[HSE12] PtPd3P2Te6 (P-3m1, #164) (remark: doubtful: it includes the strain energy of another functional's geometry): energy of mixing ΔE_mix (reference states: Pd2PTe3 and Pt2PTe3, both in space group P-3m1) = 5.412 meV per atom
[optB88-vdW] PdPt3P2Te6 (C2/m) (remark: doubtful: it includes the strain energy of another functional's geometry): energy of mixing ΔE_mix (reference states: Pd2PTe3 and Pt2PTe3, both in space group P-3m1) = 3.531 meV per atom